Computed values

Mn(SCN)2 [C2/m]
functional: r²SCAN+rVV10
area-normalized exfoliation energy: 13.8 meV/Å^2
exfoliation energy E_exf: 40 meV/atom
monolayer ionization energy: 5.85 eV
monolayer electron affinity: 3.57 eV

Mn2RhO6 [P-31m]
functional: r²SCAN+U+rVV10
area-normalized exfoliation energy: 22.6 meV/Å^2
exfoliation energy E_exf: 55 meV/atom
exfoliation energy E_exf referenced to a more stable stacking sequence: 23.5 meV/Å^2
monolayer ionization energy: 7.78 eV

C6H6CoNO3P [P-1]
functional: r²SCAN+rVV10
area-normalized exfoliation energy: 18.2 meV/Å^2
exfoliation energy E_exf: 21 meV/atom
monolayer ionization energy: 4.19 eV
monolayer electron affinity: 2.32 eV

InTeCl [P21/c]
functional: r²SCAN+rVV10
area-normalized exfoliation energy: 21.3 meV/Å^2
exfoliation energy E_exf: 89 meV/atom
monolayer ionization energy: 6.46 eV

SrRh [R-3m]
functional: r²SCAN+rVV10
area-normalized exfoliation energy: 35.7 meV/Å^2
exfoliation energy E_exf: 143 meV/atom
single-layer electronic density of states at the Fermi energy: 1.08 per eV per atom
work function W of the 2D sheet: 2.65 eV
net magnetic moment of the monolayer: 0.68 μB per formula unit

GaSe2 [P-1]
functional: r²SCAN+rVV10
area-normalized exfoliation energy: 14.3 meV/Å^2
exfoliation energy E_exf: 71 meV/atom
monolayer ionization energy: 4.92 eV
monolayer electron affinity: 3.82 eV
out-of-plane distance between a layer's outermost nuclei: 2.98 Å

CoTaTe3 [P21/m]
functional: r²SCAN+rVV10
area-normalized exfoliation energy: 21.3 meV/Å^2
exfoliation energy E_exf: 80 meV/atom
single-layer electronic density of states at the Fermi energy: 0.30 per eV per atom
work function W of the 2D sheet: 4.80 eV
net magnetic moment of the monolayer: 1.66 μB per formula unit

InSbS [Cm]
functional: r²SCAN+rVV10
area-normalized exfoliation energy: 38.9 meV/Å^2
exfoliation energy E_exf: 167 meV/atom
work function difference ΔΦ between the two faces of the monolayer: 2.02 eV
out-of-plane distance between a layer's outermost nuclei: 5.48 Å

C12H12Cu2N8 [P21/c]
functional: r²SCAN+rVV10
area-normalized exfoliation energy: 14.4 meV/Å^2
exfoliation energy E_exf: 50 meV/atom
monolayer ionization energy: 4.48 eV
monolayer electron affinity: 2.64 eV
out-of-plane distance between a layer's outermost nuclei: 6.49 Å

SrLaRh [R-3m]
functional: r²SCAN+rVV10
area-normalized exfoliation energy: 48.4 meV/Å^2
exfoliation energy E_exf: 244 meV/atom
exfoliation energy E_exf referenced to a more stable stacking sequence: 52.0 meV/Å^2
single-layer electronic density of states at the Fermi energy: 0.96 per eV per atom
work function difference ΔΦ between the two faces of the monolayer: 0.12 eV

Al2Si4O10(O2) [P-1]
functional: r²SCAN+rVV10
area-normalized exfoliation energy: 15.7 meV/Å^2
exfoliation energy E_exf: 21 meV/atom
monolayer ionization energy: 7.49 eV
monolayer electron affinity: 3.60 eV

CoTa2S6 [C2/m]
functional: r²SCAN+rVV10
area-normalized exfoliation energy: 21.4 meV/Å^2
exfoliation energy E_exf: 69 meV/atom
monolayer ionization energy: 5.98 eV

MnV2S6 [C2/m]
functional: r²SCAN+rVV10
area-normalized exfoliation energy: 20.8 meV/Å^2
exfoliation energy E_exf: 65 meV/atom
exfoliation energy E_exf referenced to a more stable stacking sequence: 22.5 meV/Å^2
single-layer electronic density of states at the Fermi energy: 0.12 per eV per atom
single-layer band overlap: 0.05 eV

KTl2NbO4 [Pmn21]
functional: r²SCAN+rVV10
area-normalized exfoliation energy: 13.4 meV/Å^2
exfoliation energy E_exf: 38 meV/atom
exfoliation energy E_exf referenced to a more stable stacking sequence: 18.3 meV/Å^2
monolayer ionization energy: 5.44 eV

RuOCl2 [Immm]
functional: r²SCAN+rVV10
area-normalized exfoliation energy: 17.6 meV/Å^2
exfoliation energy E_exf: 57 meV/atom
monolayer ionization energy: 6.35 eV
monolayer electron affinity: 5.45 eV

SrBi2O4 [R-3m]
functional: r²SCAN+rVV10
area-normalized exfoliation energy: 18.3 meV/Å^2
exfoliation energy E_exf: 36 meV/atom
exfoliation energy E_exf referenced to a more stable stacking sequence: 19.7 meV/Å^2